{"compound": "a free-standing (112) film of 3 cation layers cut from tetragonal (P42/nmc) ZrO2", "system": "indexed on a 3.6 × 3.6 × 5.2 Å cell, bare, held to its symmetry", "method": "one-shot HSE06 on r2SCAN+rVV10 orbitals and geometries", "remark": "not checked against measurements; keeps its phase only while its symmetry is held; the k-mesh can miss a band edge", "electron affinity (from the bulk band edge, mean of both faces) [eV]": 1.41}
{"compound": "production of SH⁻ plus VCl₃ by dissociative attachment of a free electron to vapor-phase VCl₃(SH)", "method": "PBE0-D3(BJ)//ωB97X-D3(BJ)", "remark": "not checked against measurements", "thermochemical threshold energy at 0 K [eV]": 0.05}
{"compound": "In-Ga-Zn oxide (amorphous, 4:2:3 metal atomic ratio)", "system": "In atom (with a share of the trapped electrons; neighbours O at 2.05, 2.16, 2.20, 2.31 and 2.42 Å; nearest metal Zn at 2.98 Å; 2.14 Å from the defect) at an O vacancy holding one H (charge -1; as H on metal; the missing O was bonded to 1 In, 1 Ga and 2 Zn; nearest metals In at 1.4 Å, In at 2.1 Å, In at 2.1 Å, Zn at 3.0 Å and Ga at 3.4 Å)", "method": "LAK ΔSCF on r2SCAN geometries", "remark": "not checked against measurements; a learned potential made the glass; metals trap two of the electrons, and in HSE06 such forms are almost never as stable as charge +1; without the cell's charged background, about 0.2 eV higher per unit of positive charge", "core-level In 3d binding-energy shift (relative to its element's mean in the defect-free film) [eV]": -0.52}
{"compound": "reaction of the F⁻ anion with the silicon nitride model compound Si(OH)₃-NH₂ to break the Si–N bond under aqueous conditions", "system": "1 further explicit water, etchant at 1 mol/L, associative path", "method": "ωB97M-V/SMD//B3LYP-D4", "remark": "this method missed its lab check; with so few waters the separated reactants lie too high, so the etchant seems too reactive", "Gibbs energy of the reactant complex relative to the separated reactants (25 °C) [kJ/mol]": -9.3, "Gibbs energy of the first transition state relative to the separated reactants (Si-F forms, 25 °C) [kJ/mol]": 8.1, "Gibbs energy of the first intermediate relative to the separated reactants (adduct, 25 °C) [kJ/mol]": -5.3, "Gibbs energy of the second transition state relative to the separated reactants (H transfer, 25 °C) [kJ/mol]": 15.3, "Gibbs energy of the second intermediate relative to the separated reactants (adduct, 25 °C) [kJ/mol]": 7.3, "Gibbs energy of the third intermediate relative to the separated reactants (adduct, 25 °C) [kJ/mol]": -3.2}
{"compound": "N_O in amorphous In-Ga-Zn-O (In:Ga:Zn = 1:4:1)", "system": "substitution at O sites coordinated to 1 In and 2 Ga, mean of 3 sites", "method": "DFT-HSE06", "remark": "a learned potential made the glass; not checked against measurements, and a related check on crystals missed; the RPA puts such levels lower in energy", "transition level below conduction band (+1/-1) [eV]": 1.08}
{"compound": "clean (110) surface of molybdenum", "system": "triethylaluminium adsorbed on a full inhibitor layer of (dimethylamino)trimethylsilane (bound by SiMe3(NMe2) → SiC5H14N* + ½ H2; 2.0 per nm²), less one molecule per cell,, slab cell with a surface area of 1.54 nm²", "method": "r2SCAN+rVV10", "remark": "not checked against measurements", "molecular adsorption energy (negative if bound) [eV]": -2.55}
{"compound": "HfSiO4", "space_group": "I41/amd", "system": "N on O's site next to a vacancy of O, charge 0, spin 1/2, about Cs symmetry, nucleus: Hf with 6 O at 2.05 to 2.26 Å and 1 N at 2.11 Å, 3.05 Å from the atom with the most spin", "method": "DD-PBE0 on HSE06 geometries", "remark": "this charge is never the stable one", "net spin on the atom (in its Voronoi cell) [electrons]": 0.034}
{"compound": "H* on Ru(0001) with 6.9 pre-adsorbed CH₃* per nm²", "system": "lateral cell area: 1.02 nm²", "method": "optB88-vdW//rev-vdW-DF2", "remark": "the same calculation in rev-vdW-DF2 missed its lab check on clean surfaces", "formation energy (against H2(g)) [eV]": -0.31, "change in adsorption energy from the clean surface (positive if weaker) [eV]": 0.24}
{"compound": "Si(110):H (1 H per top Si)", "system": "etch step (*Si)SiF3 + HF(g) + NH3(g) → *SiH + NH3(g) + SiF4(g) (HF breaking the last Si-Si back bond, with NH3 as the proton's relay; once the site has reacted with 2 HF), 1.25 nm² slab model", "method": "r2SCAN+rVV10", "remark": "its k-points omit Γ, so the gap may be too wide", "calculated gap of the thin slab with its surface states (before the step) [eV]": 2.06}
{"compound": "ZnO(0001) (wurtzite, hydroxylated, 5.6 bridging OH/nm²)", "system": "surface O atom (bonded to 2 Zn, and to Al of the adsorbate; 0.2 Å above the adsorbate-free surface's top heavy atom) beside the adsorbed product of the step O-H* + AlCl3 → O-AlCl2* + HCl, 0.92 nm⁻² coverage", "method": "r2SCAN+rVV10", "remark": "the slab has an unscreened polarization field; the product may have lower forms", "shortest bond length O-Zn [Å]": 1.97, "longest bond length O-Zn [Å]": 2.14, "bond length O-Al (to the adsorbate) [Å]": 1.70}
{"compound": "clean copper (110) surface", "system": "reaction MoO2Cl2 → MoO2Cl* + Cl* (dissociative adsorption), lateral cell area of 1.08 nm²", "method": "r2SCAN+rVV10", "zero-point correction to the adsorption energy before reaction [eV]": 0.00, "zero-point correction to the reaction energy (from the separated reactants to the product) [eV]": 0.00}
{"compound": "Hf(MeCp)2Me(OMe) adsorbed on dried amorphous SiO2, with strained, exposed Si and 1.4 free OH per nm²", "system": "coverage 0.69 per nm², intact", "method": "r2SCAN+rVV10", "remark": "this method missed its lab check; one small patch, and a learned potential made the glass; the surface is metastable, as it has a lower form", "adsorption energy (negative if bound) [eV]": -2.16}
{"compound": "non-crystalline InGaZnO₄", "system": "O atom (bonded to 3 In; 2.46 Å from the defect) at an O vacancy (charge +2; the missing O was bonded to 3 In and 1 Ga; nearest metals In at 2.1 Å, Ga at 2.3 Å, In at 2.5 Å, In at 3.0 Å and Ga at 3.3 Å)", "method": "DFT-r2SCAN", "remark": "such values missed their lab check; a learned potential made the glass; includes a lasting rearrangement of the glass", "quadrupole coupling C_Q of ¹⁷O [MHz]": 6.54, "field-gradient asymmetry η": 0.21}
{"compound": "SiBrCH₃* → SiCH₃* + Br* on the Si-terminated (101̄1) surface of hexagonal MoSi₂", "method": "r2SCAN+rVV10//rev-vdW-DF2", "remark": "the same calculation in rev-vdW-DF2 missed its lab check; the surface itself rearranges; no saddle, as the path falls straight to the products; the top lies below the separated reactants or products", "energy of the proposed path's top above the adsorbed reactant [eV]": -0.02}
{"compound": "Hf₀.₅Zr₀.₅O₂:Al (18.8 cat%) in the monoclinic P21/c phase with compensating V_O on 4.69% of sites", "system": "zero external stress, random alloy modelled by one Hf₁₃Zr₁₃Al₆O₆₁ SQS", "method": "DFT-PBEsol", "mean static permittivity (at fixed strain)": 19.6, "lowest principal static permittivity (at fixed strain)": 16.8, "middle principal static permittivity (at fixed strain)": 20.3, "highest principal static permittivity (at fixed strain)": 21.8}
{"compound": "breakdown of CHNC already adsorbed on iridium (111) into CH* and CN*", "method": "rev-vdW-DF2", "N-C distance in the transition state (breaking bond) [Å]": 1.86, "magnitude of the transition state's imaginary frequency (rigid slab) [cm-1]": 545, "net Bader charge on the adsorbate in the transition state [e]": -0.71, "zero-point correction to the forward barrier [eV]": -0.07}
{"compound": "cubic OsSi (osmium monosilicide)", "space_group": "Pm3̄m", "system": "Si self-interstitial (Siᵢ), most favourable hollow-site position identified, excluding dumbbell configurations", "method": "DFT-r2SCAN", "relaxation volume (108-site supercell) [Å³]": 24.9}
{"compound": "H-terminated 4H-SiC(0001̄)", "system": "reaction SiH4(g) + H* → SiH3* + H2(g) (exchange with a surface group; the molecule's Si atom gives one of its own H atoms to the leaving group, and takes the surface's) at a surface C atom, lateral cell size 0.98 nm²", "method": "rev-vdW-DF2//r2SCAN+rVV10", "remark": "not checked against measurements; a higher saddle may lie on the way; an unconfirmed saddle", "activation barrier (from the adsorbed state) [eV]": 2.66, "transition-state energy (relative to the separated reactants) [eV]": 2.48, "reverse barrier (from the adsorbed products) [eV]": 2.78, "overall barrier (largest rise from any state to a later one, desorption included) [eV]": 2.66}
{"compound": "CdTe (cadmium(II) telluride)", "system": "Au on the Cd site (AuCd)", "method": "r2SCAN+rVV10 with HSE06 band edges + a polaron self-interaction correction", "remark": "spin-orbit coupling matters here, and is left out; less sure for a partly filled d or f shell; may be too deep; this method missed its lab check", "transition level above valence band (0/-1) [eV]": 0.56, "transition level below conduction band (0/-1) [eV]": 1.01, "measured": "CdTe (F-43m): defect level above the valence band 263 meV (for Au, acceptor on Cd site, 1s3/2 ground state), defect level above the valence band 263 meV (for Au, acceptor, substitutional on Cd site, photoluminescence)"}
{"compound": "amorphous HfO2 with 6.7 OH per nm²", "system": "MoO2Cl2 adsorbed on a full inhibitor layer of butanethiol (bound by BuSH + OH* → C4H9S* + H2O; 3.3 per nm²), less one molecule per cell,, 1.19 nm² cell", "method": "optB88-vdW//r2SCAN+rVV10", "remark": "not checked against measurements; one patch of a glass that a learned potential made", "molecular adsorption energy (negative if bound) [eV]": -1.20}
{"compound": "IrF₃ on Al/Ir-terminated IrAl(110)", "method": "RPBE//rev-vdW-DF2", "remark": "the same calculation in rev-vdW-DF2 missed its lab check on binding energies", "harmonic free energy of adsorption at 10 Pa (200 °C) [eV]": -2.77, "harmonic free energy of adsorption at 10 Pa (300 °C) [eV]": -2.47, "harmonic free energy of adsorption at 10 Pa (400 °C) [eV]": -2.17}
{"compound": "F-doped silicon oxide (SiOF) with 7 at.% F (amorphous Si₃₆F₈O₆₈ model)", "system": "reaction Si-F + HBr → Si-Br + HF of one molecule with one Si-F bond, one 1.58 Å bond sampled as typical, leaving F initially bonded to 1 Si, attacked Si lying 1.58 Å from its F neighbour and 1.60, 1.62 and 1.62 Å from its three O neighbours", "method": "transition-state theory on r2SCAN+rVV10", "remark": "not checked against measurements; the glass is a bond-switching model; no tunnelling or back reaction", "log10 of the prefactor in s⁻¹ (including the zero-point term, 25 °C)": 12.0, "log10 of the rate constant in s⁻¹ (once the molecule is beside the bond, 400 °C)": -3.7, "log10 of the rate per bond in s⁻¹ (in equilibrium with the gas at 1 bar, 400 °C)": -7.1, "log10 of the prefactor in s⁻¹ (including the zero-point term, 400 °C)": 11.5, "log10 of the rate constant in s⁻¹ (once the molecule is beside the bond, 900 °C)": 2.6, "log10 of the rate per bond in s⁻¹ (in equilibrium with the gas at 1 bar, 900 °C)": -1.7}
{"compound": "thermal ALD of Ni2Si on Ni-terminated δ-Ni2Si(100) (axes b < a < c) from Ni(iPr-amd)2, then SiCl4, then H2", "system": "doses: 10 Pa for 2 s then 100 Pa for 10 s then 100 Pa for 10 s, with 5 s purges, iPr-amd: N,N'-diisopropylacetamidinate", "method": "a mean-field microkinetic model on RPBE//rev-vdW-DF2 (worse than guessing on published processes)", "remark": "this model missed its lab check; growth from the precursor alone may be false; the model has no sink for the precursor's carbon, so any that stays limits growth; no growth of Ni2Si; that may be false, as this functional puts deposition too far uphill", "net Ni growth per cycle (100 °C) [atoms/nm²]": 0.00, "net Si growth per cycle (100 °C) [atoms/nm²]": 0.00, "net Ni growth per cycle (200 °C) [atoms/nm²]": 0.00, "net Si growth per cycle (200 °C) [atoms/nm²]": 0.00, "net Ni growth per cycle (300 °C) [atoms/nm²]": 0.00, "net Si growth per cycle (300 °C) [atoms/nm²]": 0.00}
{"compound": "initially bare MgO(100), after adsorbing 8.5 HCl per nm²", "system": "reaction HCl(g) → HCl(surface, split or whole), 1.41 nm² cell", "method": "RPBE//r2SCAN+rVV10", "remark": "not checked against measurements; a rebuilt layer, which a real surface needn't reach", "mean reaction energy (from zero up to this coverage) [eV]": -0.86, "mean reaction energy (from 5.7 per nm² up to this coverage) [eV]": -1.09}
{"compound": "defect complex V_O + 2 F near the heterointerface of an amorphous HfO₂ film on amorphous InGaZnO₄", "system": "at a depth of 0.8 Å in amorphous InGaZnO₄ from interface 1", "method": "DFT-r2SCAN", "remark": "one site in one model; shallow levels aren't counted; includes a wider rearrangement of the stack", "stable charge across the gap of amorphous InGaZnO4 [e]": 0.00}
{"compound": "Ta(CH₃)₂(ads) → Ta(CH₂)(CH₃)(ads) + H(ads) on Si-terminated TaSi₂(101̄2)", "method": "optB88-vdW//rev-vdW-DF2", "remark": "the same calculation in rev-vdW-DF2 missed its lab check; the barrier may be too low, as DFT didn't follow the whole path", "activation barrier from the adsorbed reactant [eV]": 0.81}
{"compound": "InP (indium monophosphide)", "system": "Ga on the P site (GaP), total magnetization (μB): 0 for q = +4, 1 for q = +3, metastable minimum for q = +3", "method": "DFT-HSE06", "remark": "it has rearranged away from the named sites; one charge is never the lowest (negative U)", "transition level above valence band (+4/+3) [eV]": 0.36, "transition level below conduction band (+4/+3) [eV]": 0.99}
{"compound": "otherwise H-saturated Ge(001)(2×1)", "system": "reaction Si2H6(g) → Si2H5* + H* (dissociative adsorption; Si2H5 goes to the Ge atom and H to the Sn atom) at the two atoms of one dimer (bare Ge and bare Sn), lateral cell area of 2.56 nm²", "method": "transition-state theory on HSE06-D3(BJ)//r2SCAN+rVV10", "remark": "r2SCAN+rVV10 missed its lab check on barriers; a lower path may exist", "log10 of the rate of crossing the barrier in s⁻¹ (from the gas at 1 Torr, per free site, 300 °C)": -0.4, "log10 of the rate of crossing the barrier in s⁻¹ (from the gas at 1 Torr, per free site, 400 °C)": -0.1, "log10 of the rate of crossing the barrier in s⁻¹ (from the gas at 1 Torr, per free site, 500 °C)": 0.3, "log10 of the rate constant of crossing the barrier in s⁻¹ (from the adsorbed state, 300 °C)": 5.2, "log10 of the rate constant of crossing the barrier in s⁻¹ (from the adsorbed state, 400 °C)": 6.2, "log10 of the rate constant of crossing the barrier in s⁻¹ (from the adsorbed state, 500 °C)": 7.1}
{"compound": "polar dissociation of an isolated TiI₄ molecule to TiI₃⁺ and I⁻ by electron impact", "method": "ωB97M-V//ωB97X-D3(BJ)", "remark": "not checked against measurements", "thermochemical threshold energy at 0 K [eV]": 7.73}
{"compound": "In-Ga-Zn oxide (amorphous, 1:2:1 metal atomic ratio)", "system": "Ga atom (neighbours O at 1.82, 1.87, 1.89 and 1.89 Å; nearest metal Zn at 2.79 Å; 3.69 Å from the defect) at interstitial H (charge 0; as H on metal; nearest metals Zn at 1.6 Å, Ga at 2.6 Å, Zn at 3.2 Å, Ga at 3.4 Å and In at 3.4 Å)", "method": "HSE06 on r2SCAN geometries", "remark": "a learned potential made the glass; the structure isn't a minimum in HSE06; this form is never the stable one in HSE06", "net s spin on the atom (in its PAW sphere) [electrons]": -0.002, "net p spin on the atom (in its PAW sphere) [electrons]": 0.000, "net d spin on the atom (in its PAW sphere) [electrons]": 0.002}
{"compound": "cubic C (carbon)", "space_group": "Fd3̄m", "system": "substitutional Al dopant next to a substitutional As dopant (AlC–AsC), most stable geometry for each charge state", "method": "DD-r2SCAN", "relaxation volume (charge +2, Fermi level at the valence band top) [Å³]": 17.3, "relaxation volume (charge +2, Fermi level at the conduction band bottom) [Å³]": 19.0, "slope of the formation energy with tensile biaxial strain in the (001) plane (charge +2, Fermi level at the valence band top) [meV/%]": -903, "slope of the formation energy with tensile strain under uniaxial stress along [110] (charge +2, Fermi level at the valence band top, minimum over orientations) [meV/%]": -601, "slope of the formation energy with tensile strain under uniaxial stress along [110] (charge +2, Fermi level at the valence band top, maximum over orientations) [meV/%]": -294}
{"compound": "gaseous SiMe(vinyl)", "system": "name: methyl(vinyl)silicon", "method": "ωB97M-V without VV10//ωB97X-D3(BJ)", "dipole moment [D]": 1.30}